optB88-vdW//r²SCAN+rVV10 gives H2 adsorbed on Si(100)-(2×1), with one H on each dimer atom, carrying the product of MoO2Br2 → MoOBr2(H)* + O* (with what it took from the surface in brackets) (1.18 nm² cell) (remark: not checked against measurements) an adsorption energy for molecular (undissociated) adsorption, negative if favorable of -0.08 eV.
RPBE + dilute-defect thermodynamics predicts that antisite–interstitial pair (Si_Ni + Ni_i) in Ni$_3$Si (trinickel silicide) [Pm$\bar{3}$m] (lowest-energy configuration found) (remark: not checked against measurements; uses lower magnetic states in which it wasn't relaxed) has an apparent activation energy of defect formation at 300 °C in the perfectly stoichiometric compound of 3.58 eV, an apparent activation energy of defect formation at 300 °C for a 0.2 at.% Ni excess of 4.36 eV and an apparent activation energy of defect formation at 300 °C for a 0.2 at.% Si excess of 2.81 eV.
r²SCAN predicts that HfO$_2$ (Pca2₁) doped with Zr at 75% of the cation sublattice (zero stress, one Zr$_{24}$Hf$_8$O$_{64}$ special quasirandom structure (SQS)) (remark: not checked against measurements) has a mean optical dielectric constant of 4.96.
transition-state theory on ωB97M-V//r²SCAN+rVV10 predicts that the reaction O-H* + HfCp(NMe2)3 → O-Hf(C5H5)(NMe2)2* + HNMe2 (HfCp(NMe2)3 = (cyclopentadienyl)tris(dimethylamido)hafnium) at a full inhibitor layer of bis(dimethylamino)dimethylsilane (bound by SiMe2(NMe2)2 + H* → SiC4H12N* + C2H7N; 1.7 per nm²), less one molecule per cell, on a-HfO$_2$ with an OH site density of 6.7 sites/nm² (at a gas pressure of 10 Pa, in a 1.19 nm² simulation cell) (remark: not checked against measurements; from a constrained structure, not a true saddle; one patch of a glass that a learned potential made; with estimated vibrations) has an activation energy of the reaction from the adsorbed state, from the local Arrhenius slope at 250 °C of 0.45 eV, a log k (base 10, k in s⁻¹) for the surface reaction from the adsorbed state at 250 °C of 3.8, a log10 of the back-reaction rate constant in s⁻¹ at 250 °C of 8.6 and a log10 of the reactive sticking probability at 250 °C of -1.2.
r²SCAN+rVV10 predicts that Mg-substituted wurtzite AlN, 18.8% on cation sites, with 6.25% of N sites vacant to compensate (zero stress, single Al$_{39}$Mg$_9$N$_{45}$ SQS, monodomain state) (remark: not checked against measurements) has an e$_{33}$ of 1.93 C/m2, an e$_{31}$ of -0.57 C/m2, an e$_{15}$ of -0.31 C/m2 and an e31,f piezoelectric coefficient of a substrate-clamped film of -1.37 C/m2.
r²SCAN+rVV10 predicts that Ru single atom + V_Se(top) in free-standing 1H-MoSe$_2$ monolayer (at the site where it settles coming from above, 80 atoms per repeat unit of the sheet) has an ε$_{HOMO}$ relative to E$_{vac}$ on the atom's side of -4.93 eV and a LUMO energy relative to the vacuum level on the atom's side of -4.05 eV.
ωB97M-V//r²SCAN+rVV10 predicts that the reaction O-H* + O-Zr(NMe2)3* → (O)2Zr(NMe2)2* + HNMe2 (later ligand exchange; following O-H* + Zr(NMe2)4 → O-Zr(NMe2)3* + HNMe2; the grafted Zr is bonded to two O of the surface) on hydroxylated monoclinic ZrO$_2$($\bar{1}$11) surface with a bridging OH density of 4.5 nm⁻² (surface supercell of 1.33 nm²) (remark: not checked against measurements) has an energy of reaction to the separated products, best of the sites examined of 0.99 eV and an energy of reaction to the adsorbed products (desorption not included) of 0.73 eV.
r²SCAN-D4/SMD//B3LYP-D4 with no outer waters predicts that the aqueous conversion of [Cu(C4H2O4)(H2O)3] (square pyramidal, doublet, ligand bound by 2 carboxyl O) to [Cu(C4H2O4)(H2O)2] (square planar, doublet, ligand bound by 2 carboxyl O) (balanced by liquid water; ligand, in any protonation state: maleate) (remark: not checked against measurements) has a standard-state Gibbs free energy change (25 °C) of 7.1 kJ mol⁻¹.
B3LYP-D4/C-PCM gives the intermediate in the aqueous cleavage of the Si-O bond of Si(NHSiH3)(OSiH3)(OH)-OSiH3 (a cluster model of silicon oxynitride) by F⁻ (3 further explicit waters, etchant at 1 mol/L, associative path; at this point: adduct) a d(Si–O) for the bond to the leaving group of 1.781 Å, a new Si–F bond length of 1.735 Å and an angle θ between the newly formed bond and the bond to the leaving group (LG) of 178 °.
r²SCAN predicts that an O atom (bonded to 1 In and 2 Ga; 3.68 Å from the defect) at an O vacancy (charge +2; the missing O was bonded to 3 In; nearest metals In at 2.3 Å, In at 2.4 Å, In at 2.7 Å, Ga at 3.0 Å and Zn at 3.1 Å) in amorphous In-Ga-Zn-O (In:Ga:Zn = 4:2:3) (remark: such values missed their lab check; a learned potential made the glass; includes a lasting rearrangement of the glass) has a NQCC C_Q for ¹⁷O of 3.71 MHz and a η$_Q$ of 0.46.
HSE06 predicts that oxygen vacancy (V_O) close to the interface between amorphous HfO$_2$ and amorphous InGaZnO$_4$ (at a depth of 2.7 Å in amorphous InGaZnO$_4$ from interface 1, with 1 Ga, 1 In and 1 Zn nearest neighbors) (remark: one site in one model; one charge is only metastable; the glass itself may hold the carrier; a lower structure may be missing; this method missed its lab check; includes rebonding) has an E − E$_V$ of amorphous InGaZnO$_4$ for the vertical +1 → +2 transition of 1.51 eV, an energy gained by relaxing the defect in charge state +2 from the geometry of charge state +1 of 1.48 eV and a 1D configuration coordinate offset ΔQ, charge states +2/+1 of 18.3 amu^½ Å.
r²SCAN gives an In atom (bonded to 5 O; 2.52 Å from the defect) at interstitial H (charge -1; as a hydroxyl; nearest metals Zn at 2.3 Å, Ga at 2.5 Å, In at 2.5 Å, Zn at 2.7 Å and Ga at 2.8 Å) in amorphous In-Ga-Zn-O (In:Ga:Zn = 4:1:1) (remark: not checked against measurements; a learned potential made the glass; it may ionize in a larger cell; metals trap two of the electrons, and in HSE06 such forms are almost never as stable as charge +1; without the cell's charged background, about 0.2 eV higher per unit of positive charge; with the core hole its sign may differ) an In 1s binding energy shift in the initial-state approximation, relative to the In mean in the pristine film of 0.18 eV and an initial-state In 1s core-level binding energy shift relative to the same atom in the defect-free structure of -0.07 eV.
r²SCAN-D4//ωB97X-D3(BJ) predicts that the gas-phase abstraction Hf(N(CH3)2)4 + H → Hf(CH3NCH2)(N(CH3)2)3 + H2 (remark: the same calculation in ωB97M-V missed its lab check on activation energies) has an activation enthalpy ΔH‡ at 298 K for the doublet pathway from isolated reactants of -21.4 kJ mol⁻¹.
HSE06 predicts that an interstitial N2 molecule in amorphous InGaZnO4 of low density (5.24 g/cm³) (at a site beside a void where it rests at charge 0 as an N2 molecule, with N bonded to no metal, and N bonded to no metal, Fermi level at the conduction band minimum, against N2 gas) (remark: a learned potential made the glass; not checked against measurements; without dispersion; one site in one model) has a charged-state formation energy (q = 0) of 0.07 eV.
CCSD(T)//ωB97X-D3(BJ) gives the Cl-loss channel forming ScClI⁻ in DEA to gaseous ScCl$_2$I (remark: not checked against measurements; spin-contaminated) a thermodynamic threshold energy at 0 K of 3.57 eV.
rev-vdW-DF2 gives the reaction HCOOH* → HCO* + OH* on Mo(110) precovered with 1.7 PhEt per nm² (1.75 nm² cell, PhEt: ethylbenzene) (remark: the search may have missed a lower arrangement of the layer) a d(C–O) at the transition state for the bond being cleaved of 1.76 Å, an imaginary frequency of the transition state (magnitude, rigid slab) of 362 cm⁻¹, a net Bader charge on the adsorbate in the activated complex of -1.21 e and a ZPE correction to the forward barrier of -0.08 eV.